Calculated properties

According to r²SCAN, Hf7Si (I4/mmm, #139) has a density of 12.71 g/cm³, a mean distance to the nearest neighbour of 2.969 Å, a lattice constant a of 5.066 Å, a lattice constant c of 13.01 Å and a mean distance from the Hf site to its first shell of neighbours of 3.157 Å.
According to GGA-PBEsol, Sn4P5 (C2/m, #12) has a density of 5.415 g/cm³, a mean distance to the nearest neighbour of 2.639 Å, a lattice constant a of 12.45 Å, a lattice constant b of 3.887 Å, a lattice constant c of 8.932 Å and a β of the conventional cell of 116.6 °.
At the GGA-PBEsol level, AlCo5 (P4/mmm, #123) shows a density of 8.187 g/cm³, a mean distance to the nearest neighbour of 2.405 Å, a lattice constant a of 2.849 Å, a lattice constant c of 8.039 Å and a mean distance from the Co site to its 10 nearest neighbours of 2.462 Å.
At the r²SCAN level, Hf2TlN (R3m) shows a density of 14.14 g/cm³, a mean distance to the nearest neighbour of 2.453 Å, a lattice constant a of 3.247 Å, a lattice constant c of 22.19 Å and a mean distance from the Tl site to its 12 nearest neighbours of 3.171 Å.
According to HSE, Ga3Ba3Si2SbO14 (P321, #150) has a density of 5.206 g/cm³, a mean distance to the nearest neighbour of 1.859 Å, a lattice constant a of 8.517 Å, a lattice constant c of 5.194 Å and a mean distance from the Ba site to its 8 nearest neighbours of 2.799 Å.
According to GGA-PBEsol, AgTl5 (I4/mcm) has a density of 11.42 g/cm³, a mean distance to the nearest neighbour of 3.074 Å, a lattice constant a of 7.355 Å, a lattice constant c of 12.15 Å and a mean distance from the Tl site to its first shell of neighbours of 3.278 Å.
At the HSE level, CrCuRb2I6 (P-3m1, #164) shows a density of 4.466 g/cm³, a mean distance to the nearest neighbour of 2.995 Å, a lattice constant a of 8.083 Å, a lattice constant c of 6.887 Å and a mean distance from the Cu site to its 6 nearest neighbours of 2.874 Å.
At the GGA-PBEsol level, HfTi2Ga4 (Immm) shows a density of 8.149 g/cm³, a mean distance to the nearest neighbour of 2.575 Å, a lattice constant a of 3.135 Å, a lattice constant b of 4.096 Å, a lattice constant c of 17.55 Å and a mean distance from the Ga site to its first shell of neighbours of 2.495 Å.
At the HSE level, SrPdBr6 (R-3) shows a density of 4.470 g/cm³, a mean distance to the nearest neighbour of 2.555 Å, a lattice constant a of 6.778 Å, a lattice constant c of 18.87 Å and a mean distance from the Br site to its first shell of neighbours of 2.472 Å.
At the r²SCAN level, Pb2In4RhLa2 (I4/mmm, #139) shows a density of 8.568 g/cm³, a mean distance to the nearest neighbour of 3.013 Å, a lattice constant a of 4.714 Å, a lattice constant c of 21.88 Å and a mean distance from the Pb site to its 9 nearest neighbours of 3.322 Å.
At the HSE06+D3 level, C8H24In2N2 (P21/c, #14) shows a density of 1.811 g/cm³, a mean distance to the nearest neighbour of 1.219 Å, a β of the conventional cell of 94.06 ° and a mean distance from the In site to its 2 nearest neighbours of 1.721 Å.
According to r²SCAN, NaBCl4 (Cmcm, #63) has a density of 2.051 g/cm³, a mean distance to the nearest neighbour of 2.032 Å, a lattice constant a of 8.751 Å, a lattice constant b of 7.278 Å, a lattice constant c of 8.931 Å and a mean distance from the Cl site to its first shell of neighbours of 1.857 Å.